Calculated properties

am-SiO2 with a surface concentration of 4.1 Si-CH3 moieties per nm², Ta atom (bonded to 5 Cl, and to O of the surface) of intact adsorbed TaCl5, coverage 0.69 per nm² | r2SCAN+rVV10 (remark: one small patch, and a learned potential made the glass) | shortest bond length Ta-Cl 2.25 Å | longest bond length Ta-Cl 2.34 Å | bond length Ta-O (to the surface) 2.50 Å | height above the adsorbate-free surface's top heavy atom 1.5 Å